Simulation summary

BaSr₂As₂ (space group P3̄m1) was studied in DFT (LDA) (remark: doubtful: the cell and its end members may not have kept one structure), where its energy of mixing from Sr3As2 and Ba3As2 in the P-3m1 structure equals -5.866 meV/atom.